DFT results

According to r²SCAN, Hf2Pt (Fd-3m) has a mean Bader charge (Hf) of 1.32 e and a mean Bader charge (Pt) of -2.63 e. At the r²SCAN level, Pt2CuZn6 (C2/m, No. 12) shows a mean Bader charge (Pt) of -1.07 e, a mean Bader charge (Cu) of 0.13 e and a mean Bader charge (Zn) of 0.33 e. At the r²SCAN level, Ca2RhPtSn4 (Amm2, No. 38) shows a mean Bader charge (Ca) of 1.38 e, a mean Bader charge (Rh) of -1.16 e, a mean Bader charge (Pt) of -1.52 e and a mean Bader charge (Sn) of -0.02 e. At the r²SCAN level, Y2IrAl3 (P6_3/mmc, No. 194) shows a mean Bader charge (Y) of 1.50 e, a mean Bader charge (Ir) of -4.20 e and a mean Bader charge (Al) of 0.40 e. At the r²SCAN level, Na5LuMo4O16 (I4_1/a, No. 88) shows a mean Bader charge (Na) of 0.90 e, a mean Bader charge (Lu) of 2.31 e, a mean Bader charge (Mo) of 2.74 e and a mean Bader charge (O) of -1.11 e. According to r²SCAN, TiMnRuGe (I-4m2, No. 119) has a mean Bader charge (Ti) of 1.29 e, a mean Bader charge (Mn) of 0.31 e, a mean Bader charge (Ru) of -1.09 e and a mean Bader charge (Ge) of -0.50 e. According to r²SCAN, La2Au5Zn3 (Ibam, No. 72) has a mean Bader charge (La) of 1.69 e, a mean Bader charge (Au) of -0.87 e and a mean Bader charge (Zn) of 0.32 e. At the r²SCAN level, SrLaAu2 (Fm-3m, No. 225) shows a mean Bader charge (Sr) of 1.35 e, a mean Bader charge (La) of 1.50 e and a mean Bader charge (Au) of -1.42 e. At the r2SCAN+rVV10 level, PtPSe4 (C2/m, No. 12) shows a mean Bader charge (Pt) of 0.18 e, a mean Bader charge (P) of 0.47 e and a mean Bader charge (Se) of -0.16 e. At the r²SCAN level, PdCuSn2 (P-3m1) shows a mean Bader charge (Pd) of -0.71 e, a mean Bader charge (Cu) of -0.21 e and a mean Bader charge (Sn) of 0.46 e. At the r²SCAN level, Mg2Ag5Ga4 (Immm, No. 71) shows a mean Bader charge (Mg) of 1.53 e, a mean Bader charge (Ag) of -0.41 e and a mean Bader charge (Ga) of -0.25 e. At the r²SCAN level, Ti3TaGa2N2 (P3m1) shows a mean Bader charge (Ti) of 1.45 e, a mean Bader charge (Ta) of 1.15 e, a mean Bader charge (Ga) of -0.88 e and a mean Bader charge (N) of -1.88 e. At the r²SCAN level, Sc2CoRh5B2 (P4/mbm, No. 127) shows a mean Bader charge (Sc) of 1.65 e, a mean Bader charge (Co) of 0.31 e, a mean Bader charge (Rh) of -0.68 e and a mean Bader charge (B) of -0.12 e. According to r²SCAN, Sc4Pd15Bi (P4/mmm, No. 123) has a mean Bader charge (Sc) of 1.67 e, a mean Bader charge (Pd) of -0.49 e and a mean Bader charge (Bi) of 0.70 e. According to r²SCAN, CaZn(CO3)2 (R-3) has a mean Bader charge (Ca) of 1.67 e, a mean Bader charge (Zn) of 1.46 e, a mean Bader charge (C) of 2.37 e and a mean Bader charge (O) of -1.31 e. According to r²SCAN, ScZrIn (P63/mmc) has a mean Bader charge (Sc) of 1.33 e, a mean Bader charge (Zr) of 0.52 e and a mean Bader charge (In) of -1.85 e.